- BaSrCaBr6 in No. 163: r²SCAN+rVV10 energy separation between the two highest valence bands 0.03 eV
- Li6O(AsO4)I in No. 216: r2SCAN energy separation between the two highest valence bands 0.00 eV
- Rb2PbO3 in No. 62: r2SCAN energy separation between the two highest valence bands 0.00 eV
- bismuth zinc titanate in No. 38: r2SCAN energy separation between the two highest valence bands 0.08 eV
- TaI2Br2 in No. 71: r²SCAN+rVV10 energy separation between the two highest valence bands 0.40 eV
- Al(SO4)(OH)·3H2O in P-1: r²SCAN+rVV10 energy separation between the two highest valence bands 0.00 eV
- C10H7BrN2 in P21/c: r²SCAN+rVV10 energy separation between the two highest valence bands 0.00 eV
- NaYSiS4 in P21/m: r2SCAN energy separation between the two highest valence bands 0.28 eV
- RbPbScCl6 in No. 163: r²SCAN+rVV10 energy separation between the two highest valence bands 0.00 eV
- CsPd2Cl5 in Pnma: r²SCAN+rVV10 energy separation between the two highest valence bands 0.00 eV
- TlAgTe3 in No. 15: r²SCAN+rVV10 energy separation between the two highest valence bands 0.28 eV
- BaLaGaS4 in P21/m: r²SCAN+rVV10 energy separation between the two highest valence bands 0.30 eV
- Hg2PBrCl in No. 12: r²SCAN+rVV10 energy separation between the two highest valence bands 0.32 eV
- AgCuZnSiTe4 in No. 82: r²SCAN+rVV10 energy separation between the two highest valence bands 0.00 eV
- TbAc2InO6 in No. 14: r2SCAN energy separation between the two highest valence bands 0.00 eV
- SrZnOSe in No. 62: r2SCAN energy separation between the two highest valence bands 0.04 eV